Calculations on an ultrathin sheet of TiOCl (Pmmn, no. 59) (1 monolayer) with LDA yield a theoretical bandgap of 0.00 eV. When bulk TiOCl (Pmmn) is measured, the band gap is 1.8 eV (bulk). Calculations on the (11-20) facet of TaTiC2 (R-3m, no. 166) (6.2 Å thick layer) with WC yield a near-Fermi-level density of states (DOS, window half-width ≈ 0.2 eV) of 0.600 states/eV per atom. With RPBE+D3, we obtain for a sheet of SiS2 (P42/nmc) (1 layer) an electron effective mass m* of 0.29 m₀. Calculations on Sc2Al3InN6 (Cm) with PET-OMAD-S (machine-learned potential) yield a bulk modulus of 196 GPa. Calculations on PbSeO3 (P21/m, no. 11) with PBE0 yield a theoretical widest DOS gap near the Fermi level EF of 4.683 eV and a theoretical electronic gap between occupied and empty levels of 4.683 eV. Experiment gives it a band gap of 3.17 eV. Calculations on WSiC2 (P3m1) with PET-OMAD-S (machine-learned potential) (remark: without LO-TO splitting) yield a highest Γ-point phonon frequency of 781 cm⁻¹. Calculations on neutral hydrogen at an interstitial site in BiF5 (I4/m, no. 87) (periodic cell with 24 atoms) with PBE+D3(BJ) yield a largest atomic shift in the host crystal of 0.406 Å. Calculations on ordered Al0.75In0.25 (I4/mmm, no. 139) with PBE yield an a-axis lattice constant of 4.159 Å and a cell parameter along the c axis of 8.943 Å.